{"compound": "K2Sb2STeSe2", "space_group": "P1", "method": "mBEEF", "remark": "doubtful: it includes the strain energy of another functional's geometry", "energy of mixing from K2Sb2SSe3 and K2Sb2STe3 in the P1 structure [meV/atom]": 2.134}